DFT results

Calculations on Pm-3m YPd3(111) on P-3m1 ZrS2(0001) with r2SCAN+rVV10 yield a minimum interfacial distance of 2.47 Å and an interface dipole potential step ΔV of -1.28 eV.